When glassy Al0.79Hf0.21O0.705N0.6 is calculated with r2SCAN+rVV10 (remark: a learned potential made the glass), the mass density is 4.951 g/cm3, the tensile modulus is 185 GPa, the average coordination number of the cations is 4.51, the mean bond length is 1.926 Å and the formation energy per atom is -2.40 eV per atom.

We ran r2SCAN+rVV10 on glassy As5Sb60Se35 (remark: a learned potential made the glass) and found that its mass density is 5.717 g/cm3, its tensile modulus is 27.7 GPa, its mean coordination number is 2.85, its mean bond length is 2.762 Å and its formation energy per atom is -0.0418 eV per atom.

We ran a learned potential on glassy Ge14Sb25Se26.8S34.2 and found that its mass density is 4.091 g/cm3, its number density of atoms is 33.86 atoms/nm³ and its mean coordination number is 2.597.

We ran r2SCAN+rVV10 on glassy (HfO2)0.865(Ta2O5)0.081(ZrO2)0.054 (remark: a learned potential made the glass) and found that its mass density is 9.182 g/cm3, its tensile modulus is 141 GPa, its average coordination number of the cations is 6.45, its mean bond length is 2.091 Å and its formation energy per atom is -3.62 eV per atom.